r2SCAN meta-GGA run on Ba₂Nb₃O₁₀Rb in P4/mmm finished: total magnetic moment per atom = 0.00 μB per atom
DFT (PBE) run on Co4AlSi2P in P1 finished: total magnetic moment per atom = 0.00 μB per atom
r2SCAN meta-GGA run on HfN₅ScTi₂ in Cm finished: mean atomic volume = 11.6 Å³/atom
r2SCAN meta-GGA run on PPtSr in P6₃/mmc finished: volumetric mass density = 7.89 g cm⁻³, decomposition energy ΔEd (compound minus competing phases) = 18 meV/atom, cohesive energy (E_coh) = 4.86 eV/atom, Fermi-level density of states = 0.50 per eV per atom
r²SCAN+U run on GeMnO₄ in I4₁md finished: decomposition energy ΔEd (compound minus competing phases) = 1 meV/atom
DFT (PBE) run on BaHfO₅Si in C2/c finished: volumetric mass density = 6.04 g cm⁻³, decomposition energy ΔEd (compound minus competing phases) = 40 meV/atom, cohesive energy (E_coh) = 6.69 eV/atom
GW (G₀W₀@r²SCAN) run on anhydrite (calcium sulfate) finished: computed bandgap energy = 9.71 eV
r2SCAN meta-GGA run on BaPo₂Rb₂ in P-3m1 finished: total magnetic moment per atom = 0.00 μB per atom
DFT (PBE) run on cesium tetraiodomercurate in P2₁ finished: volumetric mass density = 4.23 g cm⁻³, decomposition energy ΔEd (compound minus competing phases) = -9 meV/atom, cohesive energy (E_coh) = 2.05 eV/atom
r²SCAN+rVV10 run on AuInSe₂ in P-4m2 finished: total magnetic moment per atom = 0.00 μB per atom
a study of an altermagnet's splitting in HSE06 (with r²SCAN's k-mesh correction) run on MnO2 in I4/m finished: average altermagnetic spin splitting (HSE06) = 0.083 eV
r²SCAN+rVV10 run on MnO₄V in P-1 finished: ΔHf = -2.38 eV/atom